Computed values

DFT (LDA) run on BaAl2TiO6 (P4/mmm) (remark: doubtful: it includes the strain energy of another functional's geometry) finished: ΔEf = -2.92 eV atom⁻¹
DFT-r2SCAN run on ZrMoP2 (Imm2), under uniaxial strain of +1.5% in the [001] direction, other dimensions fixed finished: DOS within ~0.2 eV of EF = 0.242 states/eV per atom
DFT-PBEsol run on 1T-RhTe2 finished: minimum optical phonon frequency ω_min at the Γ point (imaginary modes negative) = 117.6 cm-1
PET-OMat-S (machine-learned potential) run on Tl2Te5 (I4/m) finished: cell volume per atom = 37.4 Å³/atom